{"formula": "VCrPd14", "sg": "P4/mmm", "xc": "DFT (r2SCAN)", "quadrupole coupling size (Cr) [MHz]": 5.32, "highest NQR line (Cr) [MHz]": 2.66}